Calculated properties

At the DFT-r2SCAN level, Gd4Cd2As5 (P-3m1) shows a magnetic moment of 0.00 μB/atom.
According to DFT-PBE, Li3B (Fm-3m) has a magnetic moment of 0.00 μB/atom.
According to DFT-r2SCAN, Ir5Si3 (Cmcm) has a magnetic moment of 0.00 μB/atom.
At the DFT-HSE06 level, RbLiMoO4 (Cc) shows a magnetic moment of 0.00 μB/atom.
According to DFT-PBEsol, YPdGa2 (Cmcm) has a magnetic moment of 0.00 μB/atom.
According to DFT-PBE, Na2AlCrO4 (Pmc21) has a magnetic moment of 0.00 μB/atom.
At the DFT-PBE level, TaNbC (P213) shows a magnetic moment of 0.00 μB/atom.
According to DFT-HSE06, Al3BO6 (Pmn21) has a magnetic moment of 0.00 μB/atom.
According to DFT-r2SCAN, OsGe4P4 (P1) has a magnetic moment of 0.00 μB/atom.
At the r²SCAN+rVV10 level, TiBr2 (P-3m1) shows a magnetic moment of 0.00 μB/atom.
At the r²SCAN+rVV10 level, NO3Br (Pnma) shows a magnetic moment of 0.00 μB/atom.
At the HSEsol level, RbTaTe3 (P63/mmc) shows a magnetic moment of 0.00 μB/atom.